Computed values

Within MACE-MPA-0 (machine-learned potential), Hg4Se3S (Amm2) (-3% uniaxial strain along [010]) is found to have an atomic volume of 31.3 Å3/atom.
Within N12-SX, ordered Rb1.5Na1.5As (R-3m, #166) is found to have an atomic volume of 36.5 Å3/atom.
ordered Ga0.75Al0.25N (R3m, #160) (under uniaxial strain of +0.8% in the [11-20] direction) was studied in GFN1-xTB (tight binding) (remark: without LO-TO splitting), where its highest-frequency Γ mode without LO–TO splitting equals 526 cm^-1.
Within r2SCAN, SnHgCuAgS4 (I-4, #82) is found to have a length of lattice vector a of 5.737 angstrom, a c of 11.14 angstrom, a calculated density of 5.604 g cm⁻³ and an average nearest-neighbour interatomic distance of 2.378 angstrom.
MoAs2 (C2/m, #12) (external pressure of 10 GPa) was studied in PET-OMAD-S (machine-learned potential), where its incompressibility equals 192 GPa.
Within LMBJ, ordered Cs0.75Rb0.25NaSe0.5Te0.5 (I4mm, #107) is found to have a hole effective mass m_h* harmonically averaged over directions of 1.436 m_e.
TlBa2CsI6 (R3, #146) was studied in PBEsol+D3 (remark: doubtful), where its electron effective mass m* equals 1.39 m_e.
half-Heusler HfPtGe (F-43m) (+1.6% biaxial strain in the (111) plane) was studied in r2SCAN, where its length of lattice vector a equals 6.169 angstrom, its calculated density equals 12.63 g cm⁻³, its average nearest-neighbour interatomic distance equals 2.637 angstrom, its d_min(Ge–first shell) equals 2.632 angstrom, its first-shell Ge bond distance (max.) equals 2.684 angstrom and its out-of-plane strain ε_⊥ for the (111) orientation equals -1.184 %.
ordered Ta0.5Nb0.5WMo4 (P-1, #2) was studied in LDA, where its density of states within about 0.4 eV of the Fermi energy equals 0.528 states/eV per atom.
ordered Mg0.75Hg0.25O (P-43m, #215) was studied in r2SCAN, where its calculated density equals 5.345 g cm⁻³, its average nearest-neighbour interatomic distance equals 2.017 angstrom, its length of lattice vector a equals 4.716 angstrom and its avg. NN distance at the Hg site (4 neighbors) equals 2.240 angstrom.
BiRuTa (F-43m, #216) was studied in DSH, where its calculated electronic band gap equals 1.21 eV.
AlSBr (Pmn21) was studied in BEEF-vdW, where its atomic volume equals 28.3 Å3/atom.
ordered MoS0.5Se0.5Te (R3m, #160) (biaxially strained by -2.4% in the (0001) plane) was studied in r²SCAN+rVV10, where its length of lattice vector a equals 3.309 angstrom, its c equals 40.64 angstrom, its calculated density equals 7.216 g cm⁻³, its average nearest-neighbour interatomic distance equals 2.544 angstrom, its d_min(Se–first shell) equals 2.517 angstrom and its first-shell Se bond distance (max.) equals 2.517 angstrom.
Within LDA, ScIn2SbTe6 (Pm) (remark: doubtful) is found to have an electron effective mass m* of 0.43 m_e.
Within HSE12, CdAg2SiTe4 (I-42m, #121) (constrained to the Ag2CdGeTe4 lattice) is found to have a calculated min. direct gap of 1.343 eV.
SnGaMg6 (P4/mmm, #123) was studied in rMS-RPBEl, where its ΔH_f equals -0.12 eV/atom.
AlGa2N3 (P3m1, #156) (under uniaxial strain of +3% in the [0001] direction) was studied in r2SCAN, where its lowest zone-center optical phonon frequency (negative if imaginary) equals 129.7 cm^-1, its lattice thermal conductivity (κ_xx + κ_yy + κ_zz)/3 at 300 K equals 122.2 W m-1 K-1, its κ_lat ⊥ c at 300 K equals 137.8 W m-1 K-1, its κ_L along the c axis at 300 K equals 91.07 W m-1 K-1 and its mean phonon thermal conductivity κ_ph at 300 K, excluding phonon-isotope scattering equals 134.5 W m-1 K-1.
Within PBEsol, HgN2 (C2/m) (remark: doubtful) is found to have an atomic volume of 24.1 Å3/atom.
Within MACE-MPA-0 (machine-learned potential), Cd6STe5 (C2/m, #12) is found to have a ΔH_f of -0.33 eV/atom.
Within PET-MAD-S 1.6 (machine-learned potential), TaRuCu2 (I4/mmm) is found to have a Hill-averaged shear modulus G_H of 51.63 GPa, a Hill-averaged Young's modulus of 142.0 GPa, an elastic modulus C11 of 266.2 GPa, an elastic modulus C12 of 258.6 GPa, an elastic modulus C13 of 117.3 GPa and an elastic modulus C33 of 238.6 GPa.
TiSi2O6 (P-31m, #162) was studied in PBEsol, where its lowest zone-center optical phonon frequency (negative if imaginary) equals 274.5 cm^-1, its ε_∞ (isotropic average) equals 5.340, its long-wavelength index of refraction (isotropic average) equals 2.311 and its signed birefringence (n_ε − n_ω) equals 0.208.
Within EAM (force field), Al3CoTa2 (R-3m, #166) (remark: doubtful: it relaxed to a cell whose proportions differ from the given one's by over 8%) is found to have an incompressibility of 126 GPa.
Within r2SCAN, Al2Mo (Pmmn, #59) is found to have a room-temperature resistivity of 11.4 μΩ-cm. Measurements on Al2Mo (phase not stated) find a resistivity of 241 μΩ cm (293 K).
Within CHGNet 0.3.0 (machine-learned potential), BaCu3O4 (Cmmm) (+1.5% uniaxial strain along [001]) is found to have a lowest zone-center optical phonon frequency (negative if imaginary) of 44.98 cm^-1.